DFT results

r²SCAN+rVV10 predicts that skutterudite RhSb$_{3}$ has a calculated E$_{g}$ of 0.00 eV.
DD-RSH-CAM with spin-orbit coupling gives KInTe$_{2}$O$_{6}$ [Pnma] (r²SCAN-relaxed geometry) a calculated E$_{g}$ of 5.37 eV.
HSE06, corrected for spin-orbit coupling gives Tl$_{3}$PS$_{4}$ [Pnma] a calculated E$_{g}$ of 2.79 eV. As measured, it has a band gap of 2.0 eV (from S K emission and absorption edges, error 0.2 eV, X-ray emission and absorption).
rVV10 gives Zn4Si2O7(OH)2·H2O [Imm2] a calculated E$_{g}$ of 2.90 eV.
HISS predicts that Ba2V4Te3O18 [C2/c] (on the r2SCAN structure) has a calculated E$_{g}$ of 4.74 eV.
LC-ωPBE gives Cu$_{3}$BiS$_{3}$ [P2$_{1}$2$_{1}$2$_{1}$] (r²SCAN-relaxed geometry) a calculated E$_{g}$ of 6.21 eV. In experiments on it, the band gap is 1.2 eV (indirect, approximate, optical absorption).
DD-RSH-CAM with spin-orbit coupling gives AuCdCsS$_{2}$ [Cmme] (at the r2SCAN+rVV10 geometry) a calculated E$_{g}$ of 3.71 eV. Experimentally, AuCdCsS2 (orthorhombic) has a band gap of 3.06 eV.
PBE0 predicts that CuBaB$_{2}$O$_{5}$ [C2] has a calculated E$_{g}$ of 4.66 eV.
DFT-HSE06 gives YbCl$_{2}$ [Pbca] a calculated E$_{g}$ of 3.40 eV.
rVV10 predicts that Tb3Fe5O12 [Ia-3d] (remark: 4f levels left out) has a calculated E$_{g}$ of 0.54 eV.
r²SCAN+rVV10 predicts that cubanite (CuFe2S3) [Pnma] has a calculated E$_{g}$ of 0.76 eV.
QSGW predicts that SbSBr [Pnma] (on the r2SCAN+rVV10 structure) has a calculated E$_{g}$ of 2.98 eV. Experiment gives it a band gap of 2.2 eV (single crystal, photoconductivity spectrum).
LAK predicts that tetragonal AuCsCl$_{3}$ perovskite [I4/mmm] has a calculated E$_{g}$ of 0.76 eV.
DFT-HSE06 predicts that K2AgVS4 [Fddd] (on the r2SCAN+rVV10 structure) has a calculated E$_{g}$ of 2.32 eV.
G0W0 from r²SCAN, plus r²SCAN's shift by spin-orbit coupling predicts that double perovskite WZnBa$_{2}$O$_{6}$ (r²SCAN-relaxed geometry) has a calculated E$_{g}$ of 4.77 eV.
DFT-r2SCAN gives scheelite-type MoSrO$_{4}$ [I4$_{1}$/a] a calculated E$_{g}$ of 4.15 eV.